DFT results

Q: What does transition-state theory on ωB97M-V//r2SCAN+rVV10 give for the reaction O-SbBr2* + H2O → O-SbBr(OH)* + HBr (co-reactant's ligand exchange; following O-H* + SbBr3 → O-SbBr2* + HBr; the grafted Sb is bonded to one O of the surface) on α-cristobalite SiO2(101) with 4.9 single silanols per nm² (1.63 nm² cell) (remark: r2SCAN+rVV10 missed its lab check on barriers; a barrierless path may exist; a lower path may exist; the products lie above the transition state)?
A: The log₁₀ of the first-order rate constant for reaction from the adsorbed state, in s⁻¹, at 300 °C is 4.0 and the log₁₀ of the first-order rate constant for reaction from the adsorbed state, in s⁻¹, at 400 °C is 5.1.